DFT results

With r²SCAN+rVV10, we obtain for a gain peak (mostly the N-H stretch of weakly hydrogen-bonded NH bonded to two Si; the 2nd highest in wavenumber of 3 such) in the infrared difference spectrum (after less before, reacting groups only, field normal to the surface, 20 cm-1 line width) of the step N-H* + HfCl4 → N-HfCl3* + HCl on β-Si3N4(10-10) (NH2: 4.5 nm⁻², NH: 4.5 nm⁻²) (simulation cell of 1.3 nm²) (remark: such values missed their lab check in r2SCAN+rVV10; the product may have lower forms) a harmonic wavenumber of 3496 cm-1.
Calculations on the C(Ge)–S(Ge) center in diamond-cubic germanium in Fd-3m, No. 227 (at the measured lattice, charge +1, C3v symmetry, local vibrational mode: the highest of 2, 2-fold degenerate) with RPBE yield a harmonic wavenumber (64-site cell, one k-point) of 651 cm-1.
Calculations on the band of the C-H stretch of CH bonded to two C and Ru (5 modes per cell) at the reacting site after the step O-H* + RuCp2 → O-Ru(C5H5)* + CpH on hydroxyl-terminated α-Al2O3(0001) (15.3 μ-OH/nm²) (simulation cell of 1.4 nm²) with r²SCAN+rVV10 (remark: such values missed their lab check in r2SCAN+rVV10; the product may have lower forms) yield a harmonic wavenumber (intensity-weighted mean) of 3189 cm-1, an anharmonic wavenumber (Morse estimate) of 3060 cm-1 and a harmonic wavenumber with D in place of H of 2363 cm-1.
With rev-vdW-DF2, we obtain for the band of the bend of OH bonded to Si (mixed with the Si-O stretch of OH bonded to Si; motion of the slab's own bonds; 2 modes per cell) at the reacting site before the step O-HfBr3* + H → O-HfBr2* + HBr (earlier: HfBr4 binds at O-H and loses Br as HBr) on Q³ α-cristobalite SiO2(101) surface (4.9 SiOH nm⁻²) (simulation cell of 1.6 nm²) (remark: such values missed their lab check in r2SCAN+rVV10; less sure, as it couples to atoms that were held) a harmonic wavenumber (intensity-weighted mean) of 854 cm-1.
With DFT-PBEsol, we obtain for the band of the rock of CH3 bonded to Al (the higher in wavenumber of 2 such; one mode per cell) at the reacting site after the step AlMe2(OiPr) → AlMe(OiPr)* + Me* on clean Ru(0001) surface (simulation cell of 1.0 nm²) (remark: such values missed their lab check in r2SCAN+rVV10; the product may have lower forms) a harmonic wavenumber of 642 cm-1.
Calculations on the band of the bend of CH bonded to two C and Co (mixed with the C-C stretch of CH bonded to two C and Co; the 4th highest in wavenumber of 6 such; 2 modes per cell) at the reacting site after the step CoCp(CO)2 → Co(C5H5)(CO)* + CO* on clean Mo(110) surface (simulation cell of 1.1 nm²) with DFT-PBEsol (remark: such values missed their lab check in r2SCAN+rVV10; the product may have lower forms) yield a harmonic wavenumber (intensity-weighted mean) of 965 cm-1.
With rev-vdW-DF2, we obtain for the band of the antisymmetric C-H stretch of CH3 bonded to C (the lower in wavenumber of 2 such; 4 modes per cell) at the reacting site after the step Si-H* + Ir(acac)3 → Si-Ir(acac)2* + Hacac on dimerized Si(100) slab (2×1 reconstruction, one terminal H per dimer atom) (simulation cell of 1.2 nm²) (remark: the product may have lower forms) a harmonic wavenumber (intensity-weighted mean) of 3002 cm-1.
With rev-vdW-DF2, we obtain for the band of the symmetric C-H stretch of CH3 bonded to N (2 modes per cell) at the reacting site before the step O-H* + O-SiMe2(NMe2)* → (O)2SiMe2* + HNMe2 (earlier: SiMe2(NMe2)2 binds at O-H and loses NMe2 as HNMe2) on amorphous InGaZnO4 with 6.9 OH/nm² (simulation cell of 1.2 nm²) (remark: such values missed their lab check in r2SCAN+rVV10; one small patch, and a learned potential made the glass) a harmonic wavenumber (intensity-weighted mean) of 2888 cm-1.